DFT results

Q: What does r2SCAN+rVV10 give for Fm-3m Pt(111) on Fm-3m Au(111), fit 2?
A: The ideal work of separation is 3.46 J m⁻², the minimum atom–atom distance between film and substrate is 2.82 Å and the contact potential difference Φ(film) − Φ(substrate) is 0.432 eV.

Q: What does r2SCAN+rVV10 give for a film of PtS(101) on Y3GaO6(110)?
A: The ideal work of separation is 1.04 J m⁻², the minimum atom–atom distance between film and substrate is 2.12 Å and the interface dipole is 1.74 eV.

Task: estimate the r2SCAN+rVV10 result for a film of InGa3N4(010) [wurtzite (11-20)] on AlInN2(100) [wurtzite (11-20)].
Answer: ideal work of separation 4.11 J m⁻², minimum atom–atom distance between film and substrate 1.89 Å and interface dipole -0.292 eV

Q: What does r2SCAN+rVV10 give for a film of CaPtO3(010) on cubic ZrO2(111)?
A: The ideal work of separation is 1.59 J m⁻², the minimum atom–atom distance between film and substrate is 2.05 Å and the interface dipole is 1.92 eV.

Task: estimate the r2SCAN+rVV10 result for a film of MgO(100) on Ba2ZnO3(001).
Answer: ideal work of separation 0.799 J m⁻², minimum atom–atom distance between film and substrate 2.00 Å and interface dipole 0.764 eV

Q: What does r2SCAN+rVV10 give for Fm-3m BaF2(111) on P21/c XeF3(10-1)?
A: The ideal work of separation is 0.222 J m⁻², the minimum atom–atom distance between film and substrate is 2.58 Å and the interface dipole is 0.0221 eV.

Q: What does r2SCAN+rVV10 give for a film of AlSb(110) on InGaSb2(112) [zincblende (110)]?
A: The ideal work of separation is 1.35 J m⁻², the minimum atom–atom distance between film and substrate is 2.66 Å and the interface dipole is 0.0719 eV.

Task: estimate the r2SCAN+rVV10 result for a film of InGaO3(0001) on TiO2(110) [P42/mnm].
Answer: ideal work of separation 0.513 J m⁻², minimum atom–atom distance between film and substrate 1.88 Å and interface dipole -0.267 eV

Task: estimate the r2SCAN+rVV10 result for a film of In(110) on NdMg2(100), fit 4.
Answer: ideal work of separation 2.41 J m⁻², minimum atom–atom distance between film and substrate 2.91 Å and contact potential difference Φ(film) − Φ(substrate) 1.10 eV

Q: What does r2SCAN+rVV10 give for a film of K2SO4(001) on hexagonal CdSe(10-10)?
A: The ideal work of separation is 0.486 J m⁻², the minimum atom–atom distance between film and substrate is 2.36 Å and the interface dipole is -1.99 eV.

Q: What does r2SCAN+rVV10 give for I4/mmm In(110) on Pnma Cr3C(001)?
A: The ideal work of separation is 3.00 J m⁻², the minimum atom–atom distance between film and substrate is 2.65 Å and the contact potential difference Φ(film) − Φ(substrate) is -0.285 eV.

Task: estimate the r2SCAN+rVV10 result for a film of GaGeTe(0001) on Tm2O2S(0001).
Answer: ideal work of separation 0.282 J m⁻², minimum atom–atom distance between film and substrate 3.34 Å and interface dipole -0.0788 eV